First-principles data

Ag4I3Cl (No. 221) by DFT (LDA) -> Debye characteristic temperature from elastic data 168.2 K
LaPtSb (No. 216), on the lattice of LaNiSb by DFT-HSE06 -> calculated electronic band gap 1.10 eV